Q: What does r2SCAN+rVV10 give for C₂HfHg₃Sc₂ (space group P3̄m1, #164)?
A: The ρ is 10.53 g/cm³, the decomposition energy (negative if stable) is -16 meV per atom, the cohesive energy is 4.72 eV atom⁻¹ and the density of states at the Fermi energy is 0.35 per eV per atom.

Task: estimate the r²SCAN result for InLuPd (space group P6̄2m, #189).
Answer: energy width of the hyperbolic regime 0.00 eV, CIELAB chroma 2, L* colour parameter 77, a* value -1, CIE b* 2 and lowest plasma energy Ep over electric-field directions 3.31 eV